Simulation summary

[hybrid DFT (HSE06)] IGZO [R3m], Ti_Zn center, ordered model, charge +2 (remark: its small supercell probably lowers the symmetry): d(Ti–O) for the 3 closest O atoms = 1.85 Å, k_stretch(Ti–O) for the 3 nearest O atoms = 14.2 eV/Å², d(Ti–O) for the 4th nearest O atom = 1.86 Å, spring constant along the line from titanium to the 4th closest oxygen atom = 11.3 eV/Å², d(Ti–O) for the 5th nearest O atom = 2.34 Å, spring constant along the line from titanium to the 5th closest oxygen atom = -1.7 eV/Å²